Simulation summary

r2SCAN+rVV10 run on Pca2_1 ZrO₂:Ce (12.5% of cation sites) with the dopants placed in successive adjacent cation planes perpendicular to the polar phase's c axis, stress-free, Zr28Ce4O64 cell finished: average Bader charge per Ce atom = 2.41 e, average Bader charge per Zr atom = 2.69 e, average Bader charge per O atom = -1.33 e
r2SCAN run on low-density amorphous structure of InGaZnO₄ at 5.24 grams per cubic centimetre, O atom (bonded to 2 Ga and 1 Zn; 3.79 Å from the defect) at an O vacancy holding two H (charge 0; as two H on metals; the missing O was bonded to 2 Ga and 1 Zn; nearest metals Ga at 1.7 Å, Ga at 1.9 Å, Zn at 3.4 Å, In at 3.9 Å and Ga at 4.1 Å) (remark: such values missed their lab check; a learned potential made the glass) finished: C_Q (e²qQ/h) of ¹⁷O = 5.28 MHz, EFG tensor asymmetry = 0.46
ωB97M-V/SMD//B3LYP-D4 run on aqueous cleavage of the Si-O bond of Si(OH)2-O in the ring Si(OH)2O(SiH2O) (a cluster model of strained SiO2) by water, 3 further explicit waters, in pure water, associative path (remark: this method missed its lab check) finished: activation free energy at 25 °C (largest rise from the reactants or any earlier minimum) = 31.3 kJ/mol, log₁₀(k_TST/s⁻¹) per bond (pure H₂O, 25 °C) = 7.3
transition-state theory on optB88-vdW//r2SCAN+rVV10 run on clean Cu(111), reaction [C6H13S]* + Ru(tmm)(CO)3 → [C6H13S]Ru(tmm)(CO)2* + CO (Ru(tmm)(CO)3 = tricarbonyl(trimethylenemethane)ruthenium) at a full inhibitor layer of hexanethiol (bound by HexSH → C6H13S* + ½ H2; 6.1 per nm²), less one molecule per cell,, 1.48 nm² cell, gas at 10 Pa (remark: not checked against measurements; a structure isn't fully relaxed; from a constrained structure, not a true saddle; the final products' energy is unknown; with estimated vibrations) finished: base-10 logarithm of the per-site net rate in s⁻¹ at 150 °C, assuming no competing reactions = -33.8, base-10 logarithm of the per-site net rate in s⁻¹ at 250 °C, assuming no competing reactions = -27.5, base-10 logarithm of the per-site net rate in s⁻¹ at 350 °C, assuming no competing reactions = -23.1